Simulation summary

PtTe2I (C2/m) | r2SCAN+rVV10 | average net Bader charge per Pt atom: -0.52 e | average net Bader charge per Te atom: 0.42 e | average net Bader charge per I atom: -0.32 e
Ti2ZrScSb2 (I4mm) | DFT (r2SCAN) | d ln M/d ln V: 1.52 | bulk modulus: 106 GPa
Re2LaSi2 (Imma) | DFT (r2SCAN) | ε2 at 0.5 eV excluding the intraband (Drude) term: 28 | ε2 at 0.75 eV excluding the intraband (Drude) term: 19 | ε2 at 1 eV excluding the intraband (Drude) term: 25 | ε2 at 1.25 eV excluding the intraband (Drude) term: 19 | ε2 at 1.5 eV excluding the intraband (Drude) term: 16 | ε2 at 2 eV excluding the intraband (Drude) term: 19
LaHI2 (R3m) | r2SCAN+rVV10 shifted to the HSE06 gap | long-wavelength limit of the optical refractive index n∞: 2.23 | electronic part of the relative permittivity (εel): 4.96 | refractive index at a wavelength of 589 nm: 2.32 | long-wavelength Δn: 0.012 | Δn at 589 nm: 0.018 | Vd: 18
IrInCl6 (C2) | r2SCAN+rVV10 | cell volume per atom: 24.3 Å³ per atom
La2Pd4GeP3 (P-4m2) | DFT (r2SCAN) | incompressibility: 127 GPa
HgCs2GeS4 (C2) | r2SCAN+rVV10 shifted to the HSE06 gap | photon energy at which the direct absorption coefficient reaches 1 μm⁻¹: 3.26 eV | theoretical energy difference ΔE (absorption onset minus band gap): 0.12 eV | photon energy at which the direct absorption coefficient reaches 10 μm⁻¹: 3.67 eV | direct absorption coefficient at 589 nm: 0.00 per μm | maximum theoretical PV efficiency for a 0.5-micrometer-thick absorber (direct absorption only): 2.4 %
Sc4GePSe2 (P2/m) | DFT (r2SCAN) | ε2 at 3 eV excluding the intraband (Drude) term: 9.2 | ε2 at 5 eV excluding the intraband (Drude) term: 8.8